DFT results

Task: estimate the DFT-PBEsol result for 8H-zinc sulfide ((10-10)-plane biaxial strain: +1%, cell clamped out of plane).
Answer: average nearest-neighbor distance ⟨d_NN⟩ 2.333 angstrom, shortest S nearest-neighbour distance 2.332 angstrom and maximum distance from S to its first-shell neighbors 2.342 angstrom

Q: What does DFT-PBE give for a 2D sheet of TaMoTe4 (strained +3% along both in-plane axes)?
A: The average nearest-neighbor distance ⟨d_NN⟩ is 2.782 angstrom, the thickness between the outermost atoms is 3.622 angstrom, the shortest Te nearest-neighbour distance is 2.775 angstrom and the maximum distance from Te to its first-shell neighbors is 2.823 angstrom.

Task: estimate the DFT-PBE result for ordered CuBr0.5I0.5 (Pmc2_1) (at the lattice parameters of Cu2ClI).
Answer: average nearest-neighbor distance ⟨d_NN⟩ 2.470 angstrom and ⟨d⟩ from the Br site to its 4 NNs 2.449 angstrom

Task: estimate the DFT-PBE result for Y3AlN4 (R-3m) (at the lattice parameters of Y3ScN4).
Answer: average nearest-neighbor distance ⟨d_NN⟩ 2.387 angstrom and ⟨d⟩ from the Al site to its 6 NNs 2.283 angstrom